{"formula": "clean TiN(100) surface", "case": "MoO2Cl2 adsorbed on a full inhibitor layer of butanal (bound by butanal → C4H7O* + ½ H2; 5.6 per nm²), slab cell with a surface area of 1.78 nm²", "xc": "r²SCAN+rVV10", "remark": "it binds more strongly between the inhibitors", "nearest-neighbour distance from the molecule's Mo to inhibitor H [angstrom]": 3.27, "Mo height of the precursor above the pristine layer's top heavy atom [angstrom]": 0.5, "q_Bader of the adsorbed molecule [e]": -0.32}
{"formula": "a-Al2O3 (7.2 OH/nm²)", "case": "bis(tert-butylimido)bis(dimethylamido)molybdenum adsorbed on a full inhibitor layer of aniline (bound by aniline + OH* → C6H6N* + H2O; 4.5 per nm²), slab cell with a surface area of 1.11 nm²", "xc": "r²SCAN+rVV10", "remark": "crowded by its periodic images; one patch of a glass that a learned potential made; the slab has a lower form", "nearest-neighbour distance from the molecule's Mo to inhibitor H [angstrom]": 3.18, "Mo height of the precursor above the pristine layer's top heavy atom [angstrom]": 3.9, "q_Bader of the adsorbed molecule [e]": 0.01}
{"formula": "clean Mo(110)", "case": "dicarbonyl(methylcyclopentadienyl)(nitrosyl)molybdenum adsorbed on a full inhibitor layer of acetylacetone (enol) (bound by Hacac → C5H7O2* + ½ H2; 3.3 per nm²), slab cell with a surface area of 1.54 nm²", "xc": "r²SCAN+rVV10", "nearest-neighbour distance from the molecule's Mo to inhibitor H [angstrom]": 3.11, "Mo height of the precursor above the pristine layer's top heavy atom [angstrom]": 3.0, "q_Bader of the adsorbed molecule [e]": -0.02}
{"formula": "clean Co(0001)", "case": "MoO2Cl2 adsorbed on a full inhibitor layer of ethanol (bound by EtOH → C2H5O* + ½ H2; 5.4 per nm²), slab cell with a surface area of 1.47 nm²", "xc": "r²SCAN+rVV10", "remark": "it binds more strongly between the inhibitors; the adsorbed precursor is ionized, so this holds only at about one per cell", "nearest-neighbour distance from the molecule's Mo to inhibitor H [angstrom]": 3.10, "Mo height of the precursor above the pristine layer's top heavy atom [angstrom]": 2.5, "q_Bader of the adsorbed molecule [e]": -0.50}
{"formula": "amorphous HfO2 with 6.7 OH per nm²", "case": "MoO2Cl2 adsorbed on a full inhibitor layer of trimethoxy(propyl)silane (bound by Si(nPr)(OMe)3 + H* → SiC5H13O2* + CH4O; 2.5 per nm²), 1.19 nm² cell", "xc": "r²SCAN+rVV10", "remark": "one patch of a glass that a learned potential made", "nearest-neighbour distance from the molecule's Mo to inhibitor H [angstrom]": 2.92, "Mo height of the precursor above the pristine layer's top heavy atom [angstrom]": 0.9, "q_Bader of the adsorbed molecule [e]": -0.02}
{"formula": "bare C54-TiSi2(001)", "case": "MoO2Cl2 adsorbed on a full inhibitor layer of butanethiol (bound by BuSH → C4H9S* + H*; 5.1 per nm²), 1.57 nm² cell", "xc": "r²SCAN+rVV10", "remark": "the slab has a lower form", "nearest-neighbour distance from the molecule's Mo to inhibitor H [angstrom]": 3.03, "Mo height of the precursor above the pristine layer's top heavy atom [angstrom]": 1.2, "q_Bader of the adsorbed molecule [e]": -0.38}
{"formula": "clean Cu(111)", "case": "MoO2Cl2 adsorbed on a full inhibitor layer of butanethiol (bound by BuSH → C4H9S* + ½ H2; 6.1 per nm²), slab cell with a surface area of 1.48 nm²", "xc": "r²SCAN+rVV10", "nearest-neighbour distance from the molecule's Mo to inhibitor H [angstrom]": 3.26, "Mo height of the precursor above the pristine layer's top heavy atom [angstrom]": 3.3, "q_Bader of the adsorbed molecule [e]": -0.32}